Task: estimate the r2SCAN meta-GGA result for orthorhombic AsB2Ga2In2Sb5 in Pmm2.
Answer: mixing energy relative to Ga2B4AsSb5 and Ga2In4AsSb5 in the Pmm2 structure 50.31 meV/atom